According to DFT-HSE06, an Au interstitial defect (Au_{i}) in cubic BAs (remark: a lower state may be missing; this method missed its lab check) has a highest stable charge state of 1 e and a lowest stable charge state of -1 e.